BEEF-vdW against the same mixture relaxed again predicts that Ba3MgAu4 (Cmcm) (compare: mixture) has a BEEF-vdW energy relative to the mixture of competing phases of 13 meV/atom.